- Cu$_{3}$ScAl$_{2}$O$_{6}$ (No. 12): DFT-LDA energy of mixing from CuAlO2 and CuScO2 in the R-3m structure 31.91 meV/atom